Compound  Space group  System  Theory  Remark  Result  observed
tetragonal Sc$_{2}$Pt$_{4}$Cu$_{2}$B  I4/mmm, No. 139  -  SevenNet-0 (machine-learned potential)  -  min. optical phonon freq. at Γ (imag. as negative) 59.04 cm-1  -
hexagonal Rh$_{3}$Zn  P6$_{3}$/mmc, No. 194  -  r2SCAN+SOC  -  density of states within about 0.2 eV of the Fermi energy 1.140 states/eV per atom  -
wurtzite SiC  -  ε_[11$\bar{2}$0] = -0.5%, uniaxial  PBEsol+D3  -  E$_{strained}$ − E$_{unstrained}$ 0.483 meV per atom; stress along the uniaxial loading direction (positive for tension) -2.421 GPa  -
WCu5  P-62m  -  PET-OMAD-S (machine-learned potential)  -  V/N 12.1 A^3/atom  -
orthorhombic SrIrGe$_{3}$  Fmm2, No. 42  -  optB86b-vdW  -  calculated band gap E$_{g}$ 0.00 eV  -
monoclinic SnPbGe$_{3}$Si$_{3}$  Pm, No. 6  (001) biaxial strain, ε$_{∥}$ = +1.6%, ε$_{⊥}$ = 0  SevenNet-0 (machine-learned potential)  -  E$_{strained}$ − E$_{unstrained}$ 4.831 meV per atom; average in-plane stress (tensile positive) 1.783 GPa  -
orthorhombic Ag$_{3}$Sb  Pmmn, No. 59  biaxially strained by +0.75% in the (010) plane  PET-OMat-S (machine-learned potential)  -  min. optical phonon freq. at Γ (imag. as negative) 21.71 cm-1  -
orthorhombic Mo$_{2}$PdSi$_{3}$  Amm2, No. 38  -  MS1  -  calculated band gap E$_{g}$ 0.00 eV  -
orthorhombic CoGe$_{4}$  Ccce, No. 68  -  DFT (PBEsol)  -  density 7.335 g cm⁻³; mean NN distance 2.420 angstrom; a-axis lattice constant 5.560 angstrom; b lattice parameter 10.35 angstrom; unit-cell edge length c 5.499 angstrom; mean distance d$_{avg}$ of the 9 nearest atoms from the Ge site 2.734 angstrom  -
CuHg2GaTe3S  Cm  +3.6% biaxial strain in the (001) plane, other dimensions held  DFT (r2SCAN)  without LO-TO splitting  top zone-centre optical mode 263 cm-1  -
cubic Tl$_{3}$SO$_{4}$F  P$\bar{4}$3m, No. 215  -  hybrid DFT (HSE06)  -  density 6.711 g cm⁻³; mean NN distance 2.074 angstrom; a-axis lattice constant 5.648 angstrom; mean distance d$_{avg}$ of the 6 nearest atoms from the Tl site 2.886 angstrom  -
Ba2ZrPdO6  Fm-3m  -  DFT-LDA  doubtful  orientationally averaged effective hole mass (harmonic average) 2.294 m0  -
tetragonal HfZrInAl  P4mm, No. 99  -  PET-OMat-S (machine-learned potential)  -  min. optical phonon freq. at Γ (imag. as negative) 86.34 cm-1  -
tetragonal V$_{2}$ZnPd$_{5}$  I4/mmm, No. 139  -  SevenNet-l3i5 (machine-learned potential)  -  shear modulus (VRH average) 54.97 GPa; E$_{VRH}$ 148.1 GPa; stiffness matrix element C11 249.8 GPa; stiffness matrix element C12 87.14 GPa; stiffness matrix element C13 142.3 GPa; stiffness matrix element C33 209.1 GPa  -
rhombohedral MgIn$_{2}$PbCl$_{6}$  R3, No. 146  -  DFT (PBEsol)  -  B$_{0}$ 24 GPa  -
cubic Be$_{3}$CdTe$_{4}$  P$\bar{4}$3m, No. 215  -  SCAN0  -  calculated band gap E$_{g}$ 3.43 eV  -
hexagonal MoRu$_{3}$  P6$_{3}$/mmc, No. 194  -  DFT (r2SCAN)  -  density 11.86 g cm⁻³; mean NN distance 2.676 angstrom; a-axis lattice constant 5.462 angstrom; unit-cell edge length c 4.326 angstrom; mean distance d$_{avg}$ of the 12 nearest atoms from the Mo site 2.704 angstrom  -
Cs5AgCl4  I4/mmm  -  hybrid DFT (HSE06)  -  calculated band gap E$_{g}$ 1.83 eV  -
L12 FePd$_{3}$  -  biaxially strained by +4.5% in the (110) plane  DFT-LDA  -  density of states within about 0.2 eV of the Fermi energy 1.128 states/eV per atom; average Fermi velocity 2.620 10⁵ m/s; spin polarization near E$_{F}$ -54.15 %; largest atomic spin magnetic moment 3.167 Bohr magnetons; E$_{strained}$ − E$_{unstrained}$ 58.53 meV per atom; average in-plane stress (tensile positive) 14.65 GPa  unstrained FePd3 (Cu3Au type, Pm-3m): ordered moment = 2.7 μB (for Fe)
SrCdF4  I41/a  -  DFT (r2SCAN)  -  m$_{e}$* 0.53 m0  -
Mg2SiO4  P-3m1  +1.2% uniaxial strain along [11-20]  DFT (r2SCAN)  -  min. optical phonon freq. at Γ (imag. as negative) 155.1 cm-1; average high-frequency dielectric constant 2.708; mean long-wavelength refractive index 1.645  unstrained Mg2SiO4 (forsterite): refractive index = 1.67 (at 589 nm, single value for birefringent crystal)
monoclinic Ag$_{2}$Tl  Cm, No. 8  lattice parameters set to Ag$_{2}$Al values  DFT (r2SCAN)  -  mean NN distance 2.775 angstrom; mean distance d$_{avg}$ of the 12 nearest atoms from the Tl site 2.881 angstrom  -
orthorhombic CsRbK$_{2}$Zn$_{2}$O$_{4}$  Amm2, No. 38  -  r2SCAN+D3(BJ)  doubtful  orientationally averaged effective hole mass (harmonic average) 1.611 m0  -
tetragonal MgZnSe$_{2}$  I$\bar{4}$2d, No. 122  -  DFT (PBEsol)  -  V/N 24.2 A^3/atom  -